Simulation summary

| Formula | Symmetry | System | Functional | Remark | Result |
|---|---|---|---|---|---|
| isolated slab with 2 metal-atom layers built from bulk ferroelectric Pca21 ZrO2 in the (001) orientation | - | polar c axis, 1 F⁻ adsorbed on the positive surface and 1 O replaced by F on the negative surface per 27 Å² cell, faces labeled by the as-cut polarization | HSE06 on r2SCAN+rVV10 geometries | not checked against measurements; the film left that phase as it relaxed, and what it became depends on the search; rough, as the bare film leaves this phase | energy change from the bare film (per pair of charges put on the faces, taking up HF and giving off H2O, negative if favorable) -1.558 eV |
| monoclinic HfO2 | P21/c | C on O's site next to interstitial F, charge 0, spin 1/2, on the O site with 3 Hf at a mean 2.08 Å, about C1 symmetry, nucleus: O with 1 C at 1.44 Å and 3 Hf at 2.11 to 2.21 Å, 1.44 Å from the atom with the most spin | HSE | a lower, rearranged state exists | isotropic ¹⁷O hyperfine coupling a -15.4 MHz; axial ¹⁷O hyperfine coupling b (A∥ = a + 2b) -18.0 MHz; quadrupole coupling eQVzz/h of ¹⁷O -6.43 MHz; field-gradient asymmetry η 0.21; net spin on the atom (in its Voronoi cell) 0.105 electrons; net s spin on the atom (in its PAW sphere) 0.002 electrons |
| 4H-silicon carbide | - | Ca-for-Si substitution (Ca_Si), substitutional site 2a, coordination number 4 with C ligands, mean bond length at the site 1.88 Å | DD-RSH-CAM | - | emission width at 300 K (hole capture at charge -2) 0.41 eV |
| gas-phase reaction BH3 → BH2 + H | - | - | a collision-limit estimate on ωB97M-V//PBE0-D3(BJ) with Lindemann falloff | not checked against measurements | log10 of an upper bound on the rate constant in s⁻¹ (300 °C, in 100 Pa of N2) -28.8 |
| rhodium silicide | #62 | P-for-Rh substitution (P_Rh) | RPBE + defect scattering theory | not checked against measurements; only the initial slope, as a whole at.% may add far less | residual resistivity in the dilute limit (averaged over directions) 204 μΩ cm per at.% |
| amorphous ternary oxide containing indium and gallium in a mole ratio of 1 to 5 | - | O atom (bonded to 2 In and 1 Ga; 2.73 Å from the defect) at an O vacancy holding one H (charge -1; as H on metal; the missing O was bonded to 3 Ga; nearest metals Ga at 1.8 Å, Ga at 1.9 Å, Ga at 2.2 Å, Ga at 3.3 Å and Ga at 3.9 Å) | HSE06 on r2SCAN geometries | such values missed their lab check; a learned potential made the glass; metals trap two of the electrons, and in HSE06 such forms are almost never as stable as charge +1 | quadrupole coupling C_Q of ¹⁷O 5.97 MHz |
| amorphous ternary oxide containing indium and gallium in a mole ratio of 1 to 1 | - | O atom (bonded to 1 In and 2 Ga; to 2 In and 2 Ga without the defect; 2.47 Å from the defect) at an O vacancy holding two H (charge 0; as two H on metals; the missing O was bonded to 1 In and 2 Ga; nearest metals Ga at 1.8 Å, In at 2.1 Å, Ga at 2.9 Å, Ga at 3.0 Å and Ga at 3.3 Å) | r²SCAN | such values missed their lab check; a learned potential made the glass; includes a lasting rearrangement of the glass | quadrupole coupling C_Q of ¹⁷O 5.28 MHz; field-gradient asymmetry η 0.53 |
| formation of the neutral complex [Co(H2P2O7)(H2O)4] from [Co(H2O)6]²⁺ and H2P2O7²⁻ with release of 2 H2O in aqueous solution | - | ligand, in any protonation state: pyrophosphate | ωB97M-V/C-PCM//B3LYP-D4 with no outer waters | the same calculation in ωB97M-V/SMD missed its lab check | log10 of the binding constant at 25 °C 19.0 |
| lutetium ruthenium boride (LuRuB4) | #55 | r2SCAN-relaxed structure, c < a < b | HSE06 + Boltzmann transport with a constant mean free path | not checked against measurements | transverse orbital magnetoresistance Δρ/ρ (averaged over three axes, with field times mean free path at 100 T nm) 1.1 %; transverse orbital magnetoresistance Δρ/ρ (averaged over three axes, with field times mean free path at 1000 T nm) 39 %; longitudinal orbital magnetoresistance Δρ/ρ (averaged over three axes, with field times mean free path at 100 T nm) 0.29 %; longitudinal orbital magnetoresistance Δρ/ρ (averaged over three axes, with field times mean free path at 1000 T nm) 5.5 % |
| bare TiN(100) surface relative to an amorphous Si3N4 surface with NH2 and NH densities of 4.3 and 4.3 nm⁻² | - | initial uptake of bis(ethylcyclopentadienyl)ruthenium after the inhibitor bis(dimethylamino)dimethylsilane (100 Pa; a full layer wherever it stays), P_prec = 10 Pa | transition-state theory on r2SCAN+rVV10 (no better than guessing on published processes) | this method missed its lab check on sticking probabilities; first steps on ideal surfaces, not a film's selectivity; one patch of a glass that a learned potential made; the slab has a lower form; this approach missed its lab check on selectivity; uptake on Si3N4 is rough; uptake on TiN(100) is rough | log10 of the uptake rate on TiN(100) over that on Si3N4 (150 °C) 9.7; log10 of the uptake rate on TiN(100) over that on Si3N4 (250 °C) 8.0 |
| reaction 3 Ir(CH2CHCH2)(CO)3(g) + 5 SiH4(g) → Ir3Si5(s) + 3 CH3CHCH2(g) + 9 CO(g) + 17/2 H2(g) | - | - | RPBE//rev-vdW-DF2 | this method missed its lab check, putting depositions too far uphill | electronic reaction energy -1.02 eV; reaction free energy with each gas at 1 bar (200 °C) -9.08 eV; reaction free energy with each gas at 1 bar (300 °C) -10.64 eV; reaction free energy with each gas at 1 bar (400 °C) -12.20 eV |
| 4H-silver | #194 | r2SCAN lattice parameters and atomic positions | r²SCAN | - | ballistic conductance per area (across the (0001) plane) 0.850 ×10¹⁵ S/m²; ballistic conductance per area (across the (10-10) plane) 0.856 ×10¹⁵ S/m²; ballistic conductance per area (across the (11-20) plane) 0.912 ×10¹⁵ S/m²; ballistic conductance per area (across the (10-11) plane) 0.860 ×10¹⁵ S/m² |
| gaseous NBr2 | - | name: nitrogen dibromide | r2SCAN-D4//ωB97X-D3(BJ) | not checked against measurements | vertical ionization energy 9.64 eV; adiabatic ionization energy 9.57 eV; vertical electron affinity 1.61 eV; adiabatic electron affinity (the anion is in loosely held pieces) 2.33 eV; anion vertical detachment energy (the anion is in loosely held pieces) 3.94 eV |
| Si at the Σ11 (113)[1-10] symmetric tilt grain boundary in fcc Cu | - | taking the place of copper atoms, 4.72 solute atoms per square nanometre | r²SCAN | - | shortest Si-Cu distance 2.37 Å; Bader charge of the Si solute 0.11 e; expansion normal to the boundary, relative to the clean one 0.04 Å |
| gaseous NiMe2 | - | name: dimethylnickel | ωB97M-V//ωB97X-D3(BJ) | not checked against measurements; the double hybrid and the other functionals disagree; a ground state's spin is unsure | vertical electron affinity 1.14 eV |
| V_O near the interfaces of a HfO2/SiO2 bilayer on Si(001) | - | 1.1 Å into the amorphous HfO2 from interface 2, the first interface of SiO2 with HfO2, total charge +1, reaction: H in the O vacancy → the vacancy + H on a nearby anion | r2SCAN + harmonic transition-state theory | one path at one site in one model; the products have a lower arrangement; only H's modes are counted, with one too many at the saddle; no tunnelling; not checked against measurements | kinetic isotope effect on the reverse rate, hydrogen over deuterium (at 125 °C) 1.8; kinetic isotope effect on the reverse rate, hydrogen over deuterium (at 400 °C) 1.4 |